DFT results

| Crystal | Space group | Functional | Remark | Result |
|---|---|---|---|---|
| Ba2MgRh4Sn3 | P-4m2 | DFT (r2SCAN) | - | hyperbolic bandwidth 0.00 eV; mean imaginary dielectric constant ε₂ due to interband transitions at wavelengths of 800 to 2500 nm 34 |
| La3Ge2Si2 | C2/m, No. 12 | DFT (r2SCAN) | - | principal component of the electric field gradient at the germanium site 7.20 ×10²¹ V/m²; asymmetry parameter η of the Ge EFG tensor 0.40; absolute value of the nuclear quadrupole coupling constant of germanium 34.1 MHz; highest Ge NQR frequency 5.61 MHz; principal component of the electric field gradient at the silicon site -3.44 ×10²¹ V/m²; asymmetry parameter η of the Si EFG tensor 0.67 |
| PaLi2Na2Se4 | C2/m, No. 12 | DFT (r2SCAN) | - | magnetization M 0.1 Bohr magnetons per atom |
| LiLaF4 | I41/a | DFT (r2SCAN) | - | valence-band hole effective mass within the ab plane 7.5 m_e; mh* (∥ c) 21 m_e |
| C14H14N2O6Sn | C2/c, No. 15 | hybrid DFT (HSE06) | - | calculated minimum direct band gap 4.24 eV; calculated SOC-corrected band gap 4.21 eV; calculated smallest same-k valence-to-conduction gap with SOC 4.24 eV |
| LaCuFeO6 | P1, No. 1 | r2SCAN+U | - | O–O nearest-neighbor distance 1.31 Å; NN Cu–O separation 1.82 Å; NN Fe–O separation 1.87 Å; NN La–O separation 2.27 Å |
| C15H17NO | P2_1, No. 4 | r2SCAN+rVV10 | - | NN C–H separation 1.08 Å; NN C–O separation 1.21 Å; C–C nearest-neighbor distance 1.34 Å; NN C–N separation 1.38 Å |
| LiHgPd2F8 | C2/m | DFT (r2SCAN) | - | mh* (∥ c) 3.4 m_e |
| PtRh2Ti3 | Cmmm, No. 65 | DFT (r2SCAN) | - | PDOS(EF) of titanium 3d orbitals per eV per atom of Ti 1.18; PDOS(EF) of rhodium 4d orbitals per eV per atom of Rh 0.33; PDOS(EF) of platinum 5d orbitals per eV per atom of Pt 0.23 |
| Ga3Co4Zr | R-3m, No. 166 | DFT (r2SCAN) | metallic, and in good metals electrons carry most of the heat | B/G 2.05; longitudinal sound velocity vL 5.53 km s⁻¹; shear sound velocity 3.01 km s⁻¹; vm 3.36 km s⁻¹; T_Debye 427 K; minimum lattice thermal conductivity κ_min 1.2 W/(m K) |
| ZnCu2Ti | Fm-3m, No. 225 | DFT (r2SCAN) | - | average volume per atom 13 Å^3/atom |
| InZnMg6 | P4/mmm, No. 123 | DFT (r2SCAN) | - | PDOS(EF) of zinc 3d orbitals per eV per atom of Zn 0.006; PDOS(EF) of indium 5s orbitals per eV per atom of In 0.056; PDOS(EF) of indium 5p orbitals per eV per atom of In 0.60 |